Computed values

formula; symmetry; theory; ⟨V_Bader⟩(Y) [Å³]; ⟨V_Bader⟩(Sc) [Å³]; ⟨V_Bader⟩(C) [Å³]; ⟨V_Bader⟩(Se) [Å³]
YSc3C2Se2; P3m1; r²SCAN; 14.0; 10.2; 19.6; 27.4